When a neutral Cu interstitial in CdZnO2 (P-4m2) (32-atom cell, from the pure elements) is calculated with r2SCAN (remark: doubtful: it includes the strain energy of another functional's geometry), the E_form is 1.23 eV.
We ran PBEsol on a neutral O vacancy defect (site 3 of 5) in GeSiO4 (C2) (36-atom supercell, referenced to the pure elements) and found that its E_form is 3.83 eV.
We ran PBEsol on a neutral Ag-on-Te antisite defect in InAgSTe (R3m) (28-atom supercell, referenced to the pure elements) and found that its E_form is 0.89 eV.
When a neutral Li interstitial in GaAl2N3 (P3m1) (24-atom cell, from the pure elements) is calculated with PBE+D3(BJ) (remark: doubtful: it includes the strain energy of another functional's geometry), the E_form is 2.20 eV.
When a neutral O vacancy defect (4-fold site) in polar orthorhombic zirconia (in the oxygen-rich limit, using a cell of 24 atoms) is calculated with r2SCAN (remark: doubtful: it includes the strain energy of another functional's geometry), the E_form is 6.27 eV.
When a neutral Zr vacancy defect (site 1 of 2) in TiZr2HfO8 (Pm) (24-atom supercell, referenced to the pure elements) is calculated with PBE (remark: doubtful: it includes the strain energy of another functional's geometry), the E_form is 14.00 eV.
When a neutral In-on-Ga antisite in InGa2AlP4 (P-4m2) (32-atom cell, from the pure elements) is calculated with PBEsol, the E_form is 0.47 eV.
We ran PET-OMat-S (machine-learned potential) on a neutral Si vacancy defect (next to 2 Nb, 5 Si and 3 W) in MoW2NbSi8 (P2/m) (24-atom supercell, referenced to the pure elements) and found that its E_form is 2.56 eV.
When a neutral Li interstitial defect in AgNaSe (P4/nmm) (24-atom supercell, referenced to the pure elements) is calculated with LDA, the E_form is 0.23 eV.
When a neutral As vacancy defect in In2PAs (P-4m2) (32-atom supercell, referenced to the pure elements) is calculated with PET-OMat-S (machine-learned potential), the E_form is 2.14 eV.
When a neutral Zr vacancy defect (next to 2 S and 4 Se) in Sn2Zr2S3Se5 (P1) (24-atom supercell, referenced to the pure elements) is calculated with r2SCAN (remark: doubtful: it includes the strain energy of another functional's geometry), the E_form is 7.33 eV.
When a neutral I vacancy defect in Mg2AsI (P3m1) (36-atom supercell, referenced to the pure elements) is calculated with MACE-MPA-0+D3(BJ) (machine-learned potential), the E_form is 3.17 eV.
When a neutral Al vacancy defect in wurtzite aluminum phosphide (in the aluminum-rich limit, using a cell of 36 atoms) is calculated with PBEsol, the E_form is 5.11 eV.
We ran AM05 on a neutral Li interstitial in rock-salt YAs (Fm-3m) (32-atom cell, Y-rich) (remark: doubtful: it includes the strain energy of another functional's geometry) and found that its E_form is 0.40 eV.
When a neutral Se vacancy defect (next to 3 Pt) in PtTiSe4 (P-3m1) (24-atom supercell, referenced to the pure elements) is calculated with PBE+D3(BJ), the E_form is 1.95 eV.
We ran SevenNet-0 (machine-learned potential) on a neutral Ge vacancy defect in Ge2As2Te5 (P-3m1) (36-atom supercell, referenced to the pure elements) (remark: doubtful: it includes the strain energy of another functional's geometry) and found that its E_form is 0.37 eV.